Crystal; Case; Method; Remark; Lowest removal energy found among the sites, with any ligands supplied by the surface [eV]
initially bare monoclinic ZrO2(-111), after replacing 5.3 O per nm² by 2 F each; removal of one surface atom as ZrF4(g), 1.33 nm² cell; r2SCAN+rVV10; "not checked against measurements; an upper bound"; 4.70
Si(111), with one H on each top Si atom, after replacing 7.8 H per nm² by F; removal of one surface atom as SiF(g), 1.15 nm² cell; r2SCAN+rVV10; "not checked against measurements; an upper bound"; 6.09
Br-covered Ag(100) at a coverage of 18.1 Br atoms/nm², starting from the clean surface; removal of one surface atom as Ag(g), 1.33 nm² cell; r2SCAN+rVV10; "not checked against measurements; a rebuilt layer, which a real surface needn't reach; an upper bound"; 3.97
(010) surface of NiSi (indexed in Pnma with b as the shortest axis), initially clean, following adsorption of 10.6 iodine atoms per nm²; removal of one surface atom as NiI2(g), 1.13 nm² cell; rev-vdW-DF2//r2SCAN+rVV10; "not checked against measurements; a rebuilt layer, which a real surface needn't reach; an upper bound; the starting surface has a lower form"; 2.78
S-covered Ni(100) at a coverage of 4.2 S atoms/nm², starting from the clean surface; removal of one surface atom as Ni(g), 0.96 nm² cell; r2SCAN+rVV10; "not checked against measurements; an upper bound"; 5.80
Br-covered Pt(111) at a coverage of 15.0 Br atoms/nm², starting from the clean surface; removal of one surface atom as PtBr2(g), 0.80 nm² cell; RPBE//r2SCAN+rVV10; "not checked against measurements; a rebuilt layer, which a real surface needn't reach; an upper bound"; 0.78
(101)-oriented anatase-phase TiO2 with HBr adsorbed on its previously bare surface at an areal density of 5.2 nm⁻²; removal of one surface atom as H2O(g), 1.16 nm² cell; RPBE//r2SCAN+rVV10; "not checked against measurements; an upper bound"; 0.78
Mo(110) precovered with 0.5 ML O in threefold hollow sites (2×1), with 21.5 F/nm² then adsorbed; removal of one surface atom as MoF(g), 1.12 nm² cell; r2SCAN+rVV10; "not checked against measurements; a rebuilt layer, which a real surface needn't reach; an upper bound"; 5.64
S-covered Al(111) at a coverage of 10.9 S atoms/nm², starting from the clean surface; removal of one surface atom as Al(g), 0.83 nm² cell; r2SCAN+rVV10; "not checked against measurements; a rebuilt layer, which a real surface needn't reach; an upper bound"; 4.42
Ru(0001) surface with a (2×2) quarter-monolayer oxygen overlayer at hcp sites and 4.0 subsequently adsorbed fluorine atoms per nm²; removal of one surface atom as RuF(g), 1.01 nm² cell; RPBE//r2SCAN+rVV10; "not checked against measurements; an upper bound"; 6.06
HCl/In2O3(111) (bixbyite phase, coverage 5.1 nm⁻², clean starting surface); removal of one surface atom as InCl3(g), 1.78 nm² cell; RPBE//r2SCAN+rVV10; "not checked against measurements; a rebuilt layer, which a real surface needn't reach; an upper bound"; 1.33
HF-adsorbed a-InGaZnO4 (1.7 HF/nm², initially bare surface); removal of one surface atom as H2O(g), 1.16 nm² cell; RPBE//r2SCAN+rVV10; "not checked against measurements; a rebuilt layer, which a real surface needn't reach; an upper bound; one patch of a glass that a learned potential made"; 2.07
initially clean Ge(100)-p(2×2) with buckled dimers after adsorption of 3.1 O atoms per nm²; removal of one surface atom as GeO(g), 1.28 nm² cell; rev-vdW-DF2//r2SCAN+rVV10; "not checked against measurements; a rebuilt layer, which a real surface needn't reach; an upper bound"; 2.32
fluorinated α-Al2O3 (0001) surface with 15.3 bridging F/nm², after uptake of 2.9 HF/nm²; removal of one surface atom as H2O(g), 1.37 nm² cell; r2SCAN+rVV10; "not checked against measurements; a rebuilt layer, which a real surface needn't reach; an upper bound"; 1.55
NiAl(110) slab, initially bare, with Br surface coverage of 13.0 atoms per square nanometre; removal of one surface atom as AlBr3(g), 0.92 nm² cell; rev-vdW-DF2//r2SCAN+rVV10; "not checked against measurements; a rebuilt layer, which a real surface needn't reach; an upper bound"; 0.91
rearranged form of bare C54-TiSi2(001), after adsorbing 15.3 Cl per nm²; removal of one surface atom as SiCl4(g), 1.57 nm² cell; rev-vdW-DF2//r2SCAN+rVV10; "not checked against measurements; a rebuilt layer, which a real surface needn't reach; an upper bound"; 0.60
initially bare α-MoO3(010), after adsorbing 5.4 HF per nm²; removal of one surface atom as H2O(g), 1.29 nm² cell; rev-vdW-DF2//r2SCAN+rVV10; "not checked against measurements; a rebuilt layer, which a real surface needn't reach; an upper bound; the slab may be too thin"; 0.90
initially bare TiN(100), after replacing 8.4 N per nm² by 2 O each; removal of one surface atom as TiO2(g), 0.71 nm² cell; rev-vdW-DF2//r2SCAN+rVV10; "not checked against measurements; a rebuilt layer, which a real surface needn't reach; an upper bound"; 9.20
H-adsorbed β-Ga2O3(010) (rearranged, initially bare, 7.3 atoms/nm²); removal of one surface atom as H2O(g), 1.37 nm² cell; rev-vdW-DF2//r2SCAN+rVV10; "not checked against measurements; a rebuilt layer, which a real surface needn't reach; an upper bound"; 1.67
GaN (0001) face bearing NH3 on one in four first-layer Ga atoms and NH2 on all the others, once F has displaced 2.9 NH2/nm²; removal of one surface atom as GaF3(g), 1.05 nm² cell; r2SCAN+rVV10; "not checked against measurements; an upper bound; the polar slab has an unscreened field"; 8.93
F-covered W(110) at a coverage of 14.2 F atoms/nm², starting from the clean surface; removal of one surface atom as WF6(g), 0.85 nm² cell; RPBE//r2SCAN+rVV10; "not checked against measurements; an upper bound"; 2.76
H-covered Cu(100) at a coverage of 11.8 H atoms/nm², starting from the clean surface; removal of one surface atom as CuH(g), 1.01 nm² cell; rev-vdW-DF2//r2SCAN+rVV10; "not checked against measurements; an upper bound"; 3.36
initially clean amorphous HfO2 with 2.5 O atoms per nm² each replaced by 2 Cl; removal of one surface atom as HfCl4(g), 1.20 nm² cell; RPBE//r2SCAN+rVV10; "not checked against measurements; a rebuilt layer, which a real surface needn't reach; an upper bound; one patch of a glass that a learned potential made"; 3.16
Si0.5Ge0.5(100)-(2×1) with one H per dimer atom, after Cl substitution of 4.9 H per nm²; removal of one surface atom as GeCl4(g), 1.23 nm² cell; HSE06//r2SCAN+rVV10; "not checked against measurements; an upper bound; one random arrangement of the alloy"; 6.51
rearranged form of α-cristobalite SiO2(101) with NH2, after replacing 4.9 NH2 per nm² by Cl; removal of one surface atom as SiCl4(g), 1.63 nm² cell; r2SCAN+rVV10; "not checked against measurements; an upper bound; the surface is metastable, as it has a lower form"; 13.31
H-covered Pd(111) at a coverage of 5.1 H atoms/nm², starting from the clean surface; removal of one surface atom as Pd(g), 0.79 nm² cell; rev-vdW-DF2//r2SCAN+rVV10; "not checked against measurements; an upper bound; its electronic state is in doubt; r2SCAN+rVV10's magnetism here may be an artefact"; 5.02
rearranged fluorinated (10-10)-oriented wurtzite ZnO surface with F, after adsorption of 3.0 × 10¹⁴ HF molecules/cm²; removal of one surface atom as ZnF2(g), 1.34 nm² cell; rev-vdW-DF2//r2SCAN+rVV10; "not checked against measurements; a rebuilt layer, which a real surface needn't reach; an upper bound"; 2.87
(0001)-oriented β-Si3N4 whose surface, originally holding 6.0 F and 6.0 NH per nm², has lost 1.3 N/nm² and gained 3 F for every N lost; removal of one surface atom as SiF4(g), 1.50 nm² cell; RPBE//r2SCAN+rVV10; "not checked against measurements; a rebuilt layer, which a real surface needn't reach; an upper bound"; 2.51
InP(110) slab, initially bare, with Cl surface coverage of 8.2 atoms per square nanometre; removal of one surface atom as InCl3(g), 1.47 nm² cell; rev-vdW-DF2//r2SCAN+rVV10; "not checked against measurements; a rebuilt layer, which a real surface needn't reach; an upper bound"; 1.95
initially bare diamond(100), with symmetric dimers (2×1), after adsorbing 4.0 F per nm²; removal of one surface atom as CF(g), 1.01 nm² cell; RPBE//r2SCAN+rVV10; "not checked against measurements; an upper bound; its electronic state is in doubt; r2SCAN+rVV10's magnetism here may be an artefact"; 7.68
RuAl(110) slab, initially bare, with I surface coverage of 8.0 atoms per square nanometre; removal of one surface atom as Ru(g), 1.00 nm² cell; r2SCAN+rVV10; "not checked against measurements; an upper bound; r2SCAN+rVV10's magnetism here may be an artefact"; 7.23
AlN(0001) (0.75 ML NH2 and 0.25 ML NH3 filling the Al top sites) + 4.0 HF adsorbed per nm²; removal of one surface atom as AlF3(g), 1.00 nm² cell; HSE06//r2SCAN+rVV10; "not checked against measurements; an upper bound; the polar slab has an unscreened field"; 7.68